Q: What does PBEsol on HSE06 geometries give for the W-Sr pair (WHf–SrHf) in monoclinic HfO2 (charge -1, spin 1/2, about C1 symmetry, nucleus: W with 7 O at 1.88 to 2.23 Å, part of the defect and with the most spin) (remark: transition-metal guests' couplings missed their lab check; the orbital term is left out, and may be large; the isotropic part lacks core polarization)?
A: The axial ¹⁸³W hyperfine coupling b (A∥ = a + 2b) is -30.1 MHz.

Task: estimate the hybrid DFT (HSE06) result for the W-C pair (WHf–CO) in ordered Hf0.5Zr0.5O2 [Pc] (polar orthorhombic phase, Hf and Zr in alternate (001) planes, charge -1, spin 1/2, on the O site with 1 Hf and 2 Zr at a mean 2.11 Å, about C1 symmetry, nucleus: W with 1 C at 1.79 Å and 5 O at 2.02 to 2.35 Å, part of the defect and with the most spin) (remark: transition-metal guests' couplings missed their lab check; the orbital term is left out, and may be large; the isotropic part lacks core polarization; in a test radical the isotropic part was over 25% off the all-electron value).
Answer: axial ¹⁸³W hyperfine coupling b (A∥ = a + 2b) -29.0 MHz

Task: estimate the PBEsol on HSE06 geometries result for W on Ga's site in zinc-blende GaP [F-43m] (charge +1, spin 1, about Td symmetry, nucleus: W with 4 P at 2.36 Å, part of the defect and with the most spin) (remark: transition-metal guests' couplings missed their lab check; the orbital term is left out, and may be large; the isotropic part lacks core polarization).
Answer: axial ¹⁸³W hyperfine coupling b (A∥ = a + 2b) 0.00 MHz